Calculated properties

[DFT-r2SCAN] MgPd6Pt2 [P42/mnm, No. 136]: σ_abs/V for a small spherical nanoparticle in water at λ = 400–700 nm = 16 μm²/μm³, σ_abs/V for a small spherical nanoparticle in water at λ = 700–1350 nm = 3.1 μm²/μm³
[DFT-r2SCAN] ZrRh6Al5 [Cmmm, No. 65]: average Zr Bader charge = 1.70 e, average Rh Bader charge = -1.90 e, average Al Bader charge = 1.94 e